Computed values

PBE0-D3(BJ)//ωB97X-D3(BJ) gives the reactant complex of the gas-phase abstraction Cu(dmap)2 + CH3 → Cu(CH3N(CH3)CH2C(CH3)O)(dmap) + CH4 (singlet; dmap: 1-dimethylamino-2-propoxide) (remark: not checked against measurements) an enthalpy at 298 K relative to the separated reactants of -45.0 kJ/mol. r2SCAN-D4//ωB97X-D3(BJ) gives the product complex of the gas-phase protolysis Rh(EtCp)(CO)2 + HBr → RhBr(CO)2 + EtCpH (singlet; EtCpH: 1-ethylcyclopentadiene) (remark: not checked against measurements) an enthalpy at 298 K relative to the separated reactants of -45.1 kJ/mol. r2SCAN-D4//ωB97X-D3(BJ) gives the post-reaction complex of the gas-phase protolysis Pt(NH2)2F4 + NH3 → Pt(NH2)3F3 + HF (spin multiplicity 1) (remark: not checked against measurements; spin-contaminated; a species has a lower, rearranged form) an enthalpy at 298 K relative to the separated reactants of -91.8 kJ/mol. r2SCAN-D4//ωB97X-D3(BJ) gives the entrance-channel complex of the protolysis NbBr5(g) + HN(CH3)2(g) → Nb(N(CH3)2)Br4(g) + HBr(g) (spin multiplicity 1) (remark: not checked against measurements) an enthalpy at 298 K relative to the separated reactants of -105.0 kJ/mol.